1. aqueous [Ce(C6H15NO3)(H2O)5]³⁺, capped square antiprismatic, doublet, ligand bound by 3 alcohol OH and 1 amine N, protonated at coordinated alcohol O ×3; ligand, in any protonation state: triethanolamine: B3LYP-D4/C-PCM with 12 explicit outer waters average bond distance between Ce and the ligand's alcohol OH group 2.573 Å, average bond distance between Ce and the amine N of the ligand 2.874 Å, mean Ce–O(H2O) bond length 2.604 Å, number of hydrogen bonds donated to outer-sphere water molecules 13, number of solute–outer water hydrogen bonds with the solute as acceptor 4